Simulation summary

Task: estimate the HSE06 result for a Sc_Ga-Fe_Ga pair in wurtzite GaN [P63mc] (charge +1, spin 2, about C1 symmetry, nucleus: Ga with 4 N at 1.93 to 2.01 Å, 3.15 Å from the atom with the most spin).
Answer: CQ(⁶⁹Ga) 23.4 MHz, asymmetry parameter η 0.17, net spin within the atom's Voronoi cell 0.006 electrons, l = 0 projected spin population in the atom's PAW sphere 0.005 electrons, p contribution to the site's PAW-sphere spin magnetisation 0.003 electrons and atomic d spin population ρd (PAW sphere) -0.004 electrons